* F-covered amorphous SiO₂ (4.1 F atoms/nm²), etch step (*O)SiF3 + Cl(g) → *O• + SiClF3(g) (Cl• breaking the last Si-O back bond, from the Si side; once the site has reacted with 2 HF), one Si at the site coordinated before the step to F at 1.56, 1.57 and 1.57 Å and O at 1.60 Å, 1.45 nm² simulation cell: RPBE//r2SCAN+rVV10 (remark: not checked against measurements; one patch of a glass that a learned potential made; one site of one small amorphous model; the surface is metastable, as it has a lower form) desorption energy of the volatile product -0.35 eV
* Ta₂Si (ditantalum silicide) (I4/mcm), freestanding 1.16-nm-thick (110)-oriented thin film, 11 atomic planes, Ta termination top and bottom, bulk-truncated d_12(Ta–Si) = 0.75 Å, 300 K, I ∥ [11̄1̄]: PBEsol + non-self-consistent spin-orbit coupling on rescaled r2SCAN geometries (remark: not checked against measurements) G_ball/W 8.45 G₀/nm, conductance per unit cross-section in the ballistic limit 0.565 ×10¹⁵ S/m², ballistic conductance per area normalized to the bulk value 1.92, conductivity ratio σ/σ_bulk assuming equal, constant relaxation times 1.49
* the aqueous cleavage of the In-N bond of InCl2(H2O)-NHIn(OH)2(H2O) (a cluster model of InN) by HF with H3O⁺, 3 further explicit waters, etchant at 1 mol/L, its parts already together, a path on which the metal first binds the new group: LC-ωPBE-D3(BJ)/SMD//B3LYP-D4 (remark: this method missed its lab check; includes the metal's uptake of water; the metal may hold too few waters; forms with a further bridge, which can be much lower, were left out) Gibbs free energy of the reactant complex relative to the separated reactants at 25 °C -89.4 kJ/mol, Gibbs energy of activation Δ‡G for TS1 measured from the isolated reactants (formation of the In-F bond, 25 °C) -72.4 kJ/mol, G(intermediate) − G(separated reactants) at 25 °C (bond intact, new non-aqua ligand on the metal) -91.3 kJ/mol, relative Gibbs energy of TS2 (In-N cleavage and H transfer, 25 °C, separated reactants = 0) -23.1 kJ/mol
* the reaction Ta((CH3)3CN)(N(CH3)2)3* → Ta(CH3C(CH2)(CH3)N)(N(CH3)2)3* + H* on N-terminated ε-TaN(10-11): r2SCAN+rVV10//rev-vdW-DF2 (remark: the same calculation in rev-vdW-DF2 missed its lab check) activation energy from the adsorbed reactant 0.35 eV, E_TS relative to the gas-phase reactant -4.24 eV
* Si–O bond cleavage in Si(OH)₂F-OSiH₃ (a cluster model of SiO₂) by HF₂⁻ in aqueous solution, 4 additional explicit water molecules, 1 M etchant, associative mechanism: ωB97M-V/SMD//B3LYP-D4 (remark: this method missed its lab check) Gibbs free energy of the reactant complex relative to the separated reactants at 25 °C 10.9 kJ/mol, Gibbs energy of activation Δ‡G for TS1 measured from the isolated reactants (formation of the Si-F bond, 25 °C) 24.7 kJ/mol, relative Gibbs energy of intermediate 1 (adduct, 25 °C, separated reactants = 0) 5.2 kJ/mol, free energy of intermediate 2 (an adduct) with respect to the isolated reactants at 25 °C 27.0 kJ/mol, free energy at 25 °C of the third activated complex (cleavage of the Si-O bond) with the separated reactants taken as zero 28.9 kJ/mol, relative free energy of the product complex (PC) at 25 °C, with the sum of the isolated reactants set to zero -5.5 kJ/mol
* the gas-phase abstraction SiH(N(CH3)2)3 + NH2 → SiH(N(CH2)(CH3))(N(CH3)2)2 + NH3: transition-state theory with Eckart tunneling on ωB97M-V//ωB97X-D3(BJ) log₁₀ reaction probability per collision (100 °C, high-pressure limit) -5.5, log₁₀ reaction probability per collision (200 °C, high-pressure limit) -5.3, log₁₀ reaction probability per collision (300 °C, high-pressure limit) -5.0, log₁₀ reaction probability per collision (400 °C, high-pressure limit) -4.8
* a-In–Ga–Zn–O with cation ratio In:Ga:Zn = 2:3:1, O atom (bonded to 3 In and 1 Ga; 3.54 Å from the defect) at an O vacancy (charge +2; the missing O was bonded to 2 Ga and 1 Zn; nearest metals Zn at 2.2 Å, In at 2.5 Å, Ga at 2.7 Å, Ga at 3.0 Å and Zn at 3.2 Å): LAK on r2SCAN geometries (remark: such values missed their lab check; a learned potential made the glass; the sign means little, as η is near 1) ¹⁷O quadrupole coupling C_Q (eQV_zz/h) -2.80 MHz
* monoclinic HfO2 (P21/c), Sc on Hf's site next to Si on Hf's site, in its lowest form at each charge: DFT-HSE06 (remark: not checked against measurements) relaxation volume (charge state -2, electron reservoir at the VBM) 4.7 Å3, relaxation volume in charge state -2 with the Fermi level at the conduction band minimum 4.6 Å3